Computed values

Crystal; Symmetry; Method; Elastic constant C44 [GPa]; Poisson's ratio (Hill average); Longitudinal speed of sound in a polycrystal [km/s]; Transverse speed of sound in a polycrystal [km/s]; Elastic Debye temperature [K]
Hf2Cr3Mn; No. 166; PET-OMat-S (machine-learned potential); 64.73; 0.347; 5.018; 2.426; 331.9